r2SCAN meta-GGA predicts that orthorhombic Y$_{4}$N$_{2}$S$_{3}$ (Pnnm) has an electron m* (∥ a) of 0.65 m0, an electron effective mass along b of 1.4 m0 and an electron effective mass m$_{e}$* along the c direction of 1.5 m0. r2SCAN+rVV10 gives monoclinic K(NH$_{3}$)$_{2}$Br (C2/c) a m$_{e}$* (9° from [001]) of 0.39 m0, an electron effective mass along b of 0.44 m0 and a m$_{n}$* at 9° to the bc-plane normal of 0.48 m0. r2SCAN+rVV10 gives C2H2AgN7O4 (P212121) an electron m* (∥ a) of 5.1 m0, an electron effective mass m$_{e}$* along the c direction of 6.9 m0 and an electron effective mass along b of 17 m0. r2SCAN+rVV10 predicts that monoclinic K$_{6}$AuBr$_{5}$ (C2/m) has a m$_{e}$* (20° from c*) of 1.2 m0, an electron effective mass in a direction tilted 20 degrees from the a axis of 1.6 m0 and an electron effective mass along b of 1.8 m0. r2SCAN meta-GGA gives triclinic AuSbF$_{6}$ (P-1) an electron m* at 10° relative to [10−1] of 0.56 m0, an electron m* at 24° relative to [1−11] of 1.0 m0 and an effective mass of electrons at an angle of 8° to the crystallographic b axis of 1.1 m0. r2SCAN meta-GGA gives PbErCuSe3 (Pnma) an electron effective mass along b of 0.45 m0, an electron effective mass m$_{e}$* along the c direction of 0.48 m0 and an electron m* (∥ a) of 1.2 m0. r2SCAN meta-GGA gives orthorhombic Zr(O$_{2}$)(SO$_{4}$) (Pnma) an electron effective mass along b of 0.61 m0 and an electron effective mass m$_{e}$* along the c direction of 5.9 m0. r2SCAN meta-GGA predicts that rhombohedral Ba$_{2}$La$_{4}$Ti$_{5}$O$_{18}$ (R3m) has a conduction-band effective mass parallel to the ab plane of 1.5 m0. r2SCAN+rVV10 predicts that monoclinic C$_{12}$H$_{20}$BPSi (P2$_{1}$) has an electron effective mass along b of 2.3 m0 and an electron m* (∥ a) of 5.2 m0. r2SCAN meta-GGA gives LiCaBO3 (Pbca) an electron effective mass m$_{e}$* along the c direction of 0.50 m0, an electron m* (∥ a) of 0.53 m0 and an electron effective mass along b of 0.68 m0. r2SCAN+rVV10 predicts that monoclinic PHSF$_{2}$ (P2$_{1}$/c) has an electron effective mass along b of 0.47 m0, a m$_{e}$* (4° from [001]) of 1.3 m0 and a m$_{n}$* at 4° to the bc-plane normal of 8.5 m0. r2SCAN meta-GGA predicts that orthorhombic NaCdAsO$_{4}$ (Pnma) has an electron m* (∥ a) of 0.36 m0, an electron effective mass along b of 0.37 m0 and an electron effective mass m$_{e}$* along the c direction of 0.39 m0.